* CH$_{3}$NCCH$_{2}$ adsorbed on the Al-terminated RuAl(100) surface: r2SCAN+rVV10//rev-vdW-DF2 (remark: the same calculation in rev-vdW-DF2 missed its lab check) adsorption energy (negative if bound) -2.48 eV, formation energy (against CH4(g), NH3(g) and H2(g)) 3.21 eV
* the reactant complex of the gas-phase ligand exchange MoF5 + SiH2Cl2 → MoClF4 + SiH2ClF, doublet: ωB97X-D3(BJ) Si-F distance (bond that the reaction forms) 2.78 Å, Si-F Mayer bond order (bond that the reaction forms) 0.05
* a-TiO$_{2}$ (4.1 OH/nm²), reaction [C5H7O2]* + MoO2Cl2 → Cl* + [C5H7O2]MoO2Cl* at a full inhibitor layer of acetylacetone (enol) (bound by Hacac + OH* → C5H7O2* + H2O; 2.0 per nm²), less one molecule per cell,, 1.46 nm² surface unit cell, gas-phase pressure of 10 Pa: transition-state theory on optB88-vdW//r2SCAN+rVV10 (remark: not checked against measurements; one patch of a glass that a learned potential made; with estimated vibrations) log10 of the rate constant of the reaction from the adsorbed state in s⁻¹ (400 °C) 5.0
* antipolar Pbca-HfO$_{2}$ with 12.5% of the host cations replaced by gadolinium and 12.5% by niobium, no applied stress, one SQS realization with cell contents Hf$_{24}$Gd$_{4}$Nb$_{4}$O$_{64}$: r2SCAN+rVV10 volume per cation site 33.48 Å³